DFT results

## hexagonal BaTaSe$_3$ (space group P6$_3$/mmc), (21$\bar{3}$0) slab
r²SCAN results
remark: perhaps lowered by a distortion
E$_{surf}$: 0.29 J m⁻²

## hexagonal HoPtAs (space group P6$_3$/mmc)
rev-vdW-DF2 results
heat of formation: -1.23 eV/atom

## tetragonal VO(PO$_4$) (space group P4/n)
r²SCAN results
calculated band gap: 2.30 eV

## cubic Ca$_3$SbN (space group Pm$\bar{3}$m)
HSE results
calculated direct band gap: 1.09 eV

## rhombohedral TmIr$_3$Ge$_7$ (space group R$\bar{3}$c)
r²SCAN results
bulk modulus B$_0$: 160 GPa

## orthorhombic Sc$_3$Cu$_4$Ge$_4$ (space group Immm)
r²SCAN results
bulk modulus B$_0$: 118 GPa

## monoclinic TaSb$_3$O$_8$ (space group Pc)
r²SCAN+rVV10 results
magnetic moment per atom: 0.00 μB/atom

## Hf2TiN (space group Immm), (105) surface
r²SCAN results
workfunction: 3.33 eV

## trigonal La$_3$Al$_4$Si$_6$ (space group P$\bar{3}$m1)
r²SCAN with the coupling to phonons results
linear specific heat coefficient γ$_{el}$ (r2SCAN, incl. any SOC correction): 14.24 mJ/(mol K²)

## monoclinic LaMnN$_3$ (space group C2/m)
r²SCAN results
ρ$_{calc}$: 5.52 g/cm3
energy relative to the most stable decomposition products: 80 meV per atom
crystal binding energy relative to isolated atoms: 5.15 eV/atom

## trigonal CsSn$_6$Te$_8$ (space group P$\bar{3}$), (21$\bar{3}$1) slab
r²SCAN+rVV10 results
E$_{surf}$: 0.36 J m⁻²

## orthorhombic Y$_2$HfO$_5$ (space group Cmcm), (110) slab
r²SCAN results
ionization potential: 5.84 eV